Computed values

At the vdW-DF-C09 level, Li substituting for Ag (site 2 of 4) in Ag5Al3 in I4mm (20% Li) shows a DOS within ~0.4 eV of E_F of 0.257 states/eV per atom.
According to PBEsol, a (110) thin film of La8Zn (approximately 8 Å thick, {100} in cubic notation, with cerium replacing the outermost lanthanum) has an average nearest-neighbor distance of 3.092 angstrom, a vertical distance between the top and bottom atoms of 4.261 angstrom and a substituent–host NN distance in the slab of 3.022 angstrom.
According to SevenNet-0 (machine-learned potential), a sulfur-on-oxygen substitution in cubic O3Re in Pm-3m, no. 221 (on 1 of 24 sublattice sites) has a substitution energy E_sub of 3.15 eV.
According to r2SCAN+D3(BJ)-ATM, a tellurium-on-antimony substitution (next to 1 Al and 3 Ga) in Al3As6Ga5Sb2 in Pm, no. 6 (on 1 of 4 sublattice sites) has a calculated widest band gap in the vicinity of the Fermi level of 1.045 eV and a calculated gap between the highest occupied and lowest unoccupied levels of 0.000 eV.